First-principles data

| Formula | Symmetry | Case | Functional | Remark | Result |
|---|---|---|---|---|---|
| Pd1 Ta1 | P4/nmm, no. 129 | Au_Pd, 1 in 16 | DFT (PBEsol) | - | electronic DOS in a window of about ±0.4 eV centered on the Fermi energy 0.634 states/eV per atom |
| FeInGaSe4 | I-4 | - | PET-OMat-S (machine-learned potential) | - | formation energy referenced to the I4̄2m phases of FeIn₂Se₄ and FeGa₂Se₄ 0.264 meV atom⁻¹ |
| φ-Mn₃Al₁₀ | - | - | DFT-LDA | - | electronic DOS in a window of about ±0.4 eV centered on the Fermi energy 0.596 states/eV per atom; spin polarization near the Fermi level 8.43 %; largest on-site spin moment 0.663 μB |
| Ir4 Nb3 Zn1 | P4/mmm, no. 123 | - | r2SCAN+rVV10 | - | electronic DOS in a window of about ±0.4 eV centered on the Fermi energy 0.735 states/eV per atom |
| Cd2 Mg2 S5 Zn1 | Imm2, no. 44 | (100) surface, 6.0 Å film | DFT (PBEsol) | - | surface energy γ 0.56 J/m2 |
| Al1 Ga3 S2 Se2 | P3m1, no. 156 | neutral Ga_Se (site 1 of 2), 32-atom cell, from the pure elements | rVV10 | - | E_f 2.74 eV |
| Mg4ZnIn5 | P4/mmm | (101) surface, 12.6 Å film | HSE06 hybrid DFT | - | calculated E_gap 0.00 eV |
| Cu1 Ir1 Zn6 | Pmm2, no. 25 | neutral Ir_Zn (site 3 of 4), 32-atom cell, from the pure elements | DFT-LDA | doubtful: it includes the strain energy of another functional's geometry | E_f 0.06 eV |